Computed values

orthorhombic FeIr$_{2}$Co [Pmmn, orthorhombic], under biaxial strain of +2% in the (001) plane by PBEsol → lattice constant a 4.240 Å, lattice constant b 5.417 Å, lattice constant c 4.369 Å, density 16.52 g/cm³, mean distance to the nearest neighbour 2.534 Å, shortest distance from Fe to its first shell of neighbours 2.534 Å
orthorhombic LiHTe [Pmc2$_{1}$, orthorhombic], under biaxial strain of +2.25% in the (100) plane by PBEsol → lattice constant a 6.628 Å, lattice constant b 4.545 Å, lattice constant c 9.084 Å, density 3.290 g/cm³, mean distance to the nearest neighbour 2.059 Å, shortest distance from Li to its first shell of neighbours 2.811 Å
trigonal IrAgCu$_{2}$Al$_{4}$ [P3m1, trigonal] by r2SCAN → lattice constant a 4.196 Å, lattice constant c 7.843 Å, density 7.430 g/cm³, mean distance to the nearest neighbour 2.526 Å
trigonal VMo$_{2}$TaS$_{8}$ [P3m1, trigonal] by r²SCAN+rVV10 → lattice constant a 3.218 Å, lattice constant c 24.59 Å, density 5.121 g/cm³, mean distance to the nearest neighbour 2.411 Å
trigonal In$_{3}$AsSb$_{2}$ [P-3m1, trigonal] by r2SCAN → lattice constant a 4.167 Å, lattice constant c 21.12 Å, density 6.934 g/cm³, mean distance to the nearest neighbour 2.943 Å, shortest distance from Sb to its first shell of neighbours 3.001 Å, longest distance from Sb to its first shell of neighbours 3.096 Å
GeCl3 [R-3], at 3 GPa by HSE06+D3 → lattice constant a 5.961 Å, lattice constant c 20.03 Å, density 2.893 g/cm³, mean distance to the nearest neighbour 2.110 Å, shortest distance from Ge to its first shell of neighbours 2.110 Å, longest distance from Ge to its first shell of neighbours 2.110 Å
trigonal Cs$_{6}$OSe$_{2}$ [P-3m1, trigonal], external pressure of 1 GPa by HSE06 → lattice constant a 7.935 Å, lattice constant c 6.123 Å, density 4.832 g/cm³, mean distance to the nearest neighbour 2.995 Å, shortest distance from Cs to its first shell of neighbours 2.810 Å, longest distance from Cs to its first shell of neighbours 2.810 Å
rhombohedral Zr$_{5}$N$_{4}$ [R-3m, rhombohedral], external pressure of 10 GPa by r2SCAN → lattice constant a 3.196 Å, lattice constant c 39.33 Å, density 7.335 g/cm³, mean distance to the nearest neighbour 2.251 Å, shortest distance from N to its first shell of neighbours 2.227 Å, longest distance from N to its first shell of neighbours 2.284 Å